{"compound": "NaSnP", "space_group": "No. 186", "method": "optB86b-vdW", "formation energy [eV/atom]": -0.34}